Simulation summary

amorphous-phase InGaZnO4, Ga atom (bonded to 5 O at 1.89 to 2.00 Å), defect-free, quenched sample 1 by HSE06 on r²SCAN geometries (remark: such values missed their lab check; a learned potential made the glass; the sign means little, as η is near 1) -> quadrupole coupling C_Q of ⁷¹Ga 17.6 MHz